When an O atom (neighbours Ga at 1.96 Å (which has 4 O), In at 2.22 Å (5 O), In at 2.27 Å (5 O), In at 2.30 Å (6 O); 2.42 Å from the defect) at an O vacancy (charge +2; the missing O was bonded to 4 In; nearest metals In at 2.2 Å, In at 2.4 Å, In at 2.6 Å, Ga at 2.7 Å and In at 2.8 Å) in a-In–Ga–Zn–O with cation ratio In:Ga:Zn = 2:3:1 is calculated with HSE06 on r2SCAN geometries (remark: such values missed their lab check; a learned potential made the glass), the ¹⁷O quadrupole coupling C_Q (eQV_zz/h) is 3.13 MHz and the quadrupolar asymmetry is 0.59.